| Compound | Space group | Case | Functional | Remark | Ordinary Hall coefficient R0 at 295 K in a weak field parallel to a (negative for electron-like carriers) [×10⁻¹⁰ m³/C] | 295 K low-field ordinary Hall coefficient (B along c, electrons negative, holes positive) [×10⁻¹⁰ m³/C] | Directional mean of the ordinary Hall coefficient for ωcτ ≪ 1 at 295 K (RH < 0 for electrons) [×10⁻¹⁰ m³/C] |
|---|---|---|---|---|---|---|---|
| tetragonal LiBi | P4/mmm, No. 123 | r2SCAN structure | r2SCAN with spin–orbit coupling + Boltzmann transport with a constant relaxation time | the same calculation in r2SCAN missed its lab check on Hall coefficients for a constant mean free path; a component's sign depends on the scattering that is assumed; so anisotropic that a polycrystal's value can lie far from the mean | -0.576 | -0.840 | -0.664 |